DFT results

Task: estimate the r2SCAN+D3(BJ)-ATM result for a neutral scandium self-interstitial (Sc$_\text{i}$) in ScInN$_2$ (space group Pmc2$_1$) (32 atoms per supercell, pure elements as reference) (remark: doubtful: it includes the strain energy of another functional's geometry).
Answer: E$_f$ 1.8 eV

Q: What does TM give for the neutral silicon vacancy (V$_\text{Si}$) in MgRhSi$_2$ (space group Cmcm) (32 atoms per supercell, pure elements as reference) (remark: doubtful: it includes the strain energy of another functional's geometry)?
A: The E$_f$ is 2.0 eV.

Task: estimate the PET-MAD-S 1.6 (machine-learned potential) result for a neutral Ba vacancy (next to 3 Pd) in Ba8Pd3Cu (space group R-3m) (24-atom cell, from the pure elements).
Answer: E$_f$ 2.2 eV

Task: estimate the PBEsol result for neutral aluminum on the copper site (Al$_\text{Cu}$) in AgCuAl$_6$ (space group Fm$\bar{3}$m) (32 atoms per supercell, pure elements as reference) (remark: doubtful).
Answer: E$_f$ 0.0 eV

Task: estimate the LDA result for the neutral silicon vacancy (V$_\text{Si}$) (site 5 of 15) in SnSi$_{15}$ (space group P3m1) (Si-rich environment, 64 atoms per supercell) (remark: doubtful: it includes the strain energy of another functional's geometry).
Answer: E$_f$ 2.7 eV

Q: What does r2SCAN+D3(BJ) give for the neutral nitrogen vacancy (V$_\text{N}$) (site 4 of 8) in InAl$_3$N$_4$ (space group Pm) (32 atoms per supercell, pure elements as reference) (remark: doubtful: it includes the strain energy of another functional's geometry)?
A: The E$_f$ is 3.9 eV.

Q: What does PET-MAD-S 1.6 (machine-learned potential) give for the neutral germanium vacancy (V$_\text{Ge}$) (site 2 of 4) in RhPd$_3$Ge$_4$ (space group Pm) (32 atoms per supercell, pure elements as reference)?
A: The E$_f$ is 1.3 eV.

Task: estimate the rVV10 result for a neutral Te vacancy (site 4 of 7) in HfZr3SeTe7 (space group Pm) (24-atom cell, from the pure elements).
Answer: E$_f$ 2.9 eV

Q: What does PBEsol give for the neutral oxygen vacancy (V$_\text{O}$) (site 1 of 2) in TlMo$_2$O$_2$Cl$_7$ (space group P$\bar{1}$) (24 atoms per supercell, pure elements as reference)?
A: The E$_f$ is 3.8 eV.

Q: What does r2SCAN+SOC give for a neutral Mo vacancy (site 2 of 2) in TiMoSiC3 (space group P3m1) (48-atom cell, from the pure elements) (remark: doubtful: it includes the strain energy of another functional's geometry)?
A: The E$_f$ is 2.8 eV.

Task: estimate the r2SCAN result for the neutral scandium vacancy (V$_\text{Sc}$) in Sc$_2$TaRh$_9$ (space group P4/mmm) (48 atoms per supercell, pure elements as reference).
Answer: E$_f$ 4.7 eV

Task: estimate the PBEsol result for the neutral arsenic vacancy (V$_\text{As}$) (next to 2 Al and 2 In) in In$_3$Al$_2$P$_2$As$_3$ (space group Imm2) (30 atoms per supercell, pure elements as reference).
Answer: E$_f$ 2.9 eV

Task: estimate the PET-OMat-S (machine-learned potential) result for a neutral Cu vacancy in IrCu2Al3 (space group P4/mmm) (24-atom cell, from the pure elements).
Answer: E$_f$ 0.3 eV

Task: estimate the HSE06 result for neutral tellurium on the arsenic site (Te$_\text{As}$) in Sc$_8$As$_3$Te$_4$S (space group R$\bar{3}$m) (32 atoms per supercell, pure elements as reference) (remark: doubtful: it includes the strain energy of another functional's geometry).
Answer: E$_f$ 1.0 eV

Q: What does PBEsol give for the neutral titanium vacancy (V$_\text{Ti}$) (site 2 of 2) in Zr$_2$Ti$_3$C$_5$ (space group R$\bar{3}$m) (40 atoms per supercell, pure elements as reference)?
A: The E$_f$ is 9.5 eV.

Task: estimate the PBEsol result for neutral calcium on the gold site (Ca$_\text{Au}$) in CaAuAl (space group Pnma) (24 atoms per supercell, pure elements as reference).
Answer: E$_f$ 3.4 eV